Computed values

When Y₃InO [No. 221] (at the lattice parameters of Y₃AlO) is calculated with BEEF-vdW, the density of states within about 0.2 eV of the Fermi energy is 0.584 states/eV per atom.

When La₃Zr₂N₄ [No. 164] is calculated with LDA, the density of states within about 0.2 eV of the Fermi energy is 0.433 states/eV per atom.